Calculated properties

SrZnAlSi2(11-20) [P3m1], 8.3 Å film | PBE+D3 | vacuum work function: 3.97 eV
IrCoGe2(100) [P2_1], 14.2 Å film | DFT (PBE) | vacuum work function: 4.61 eV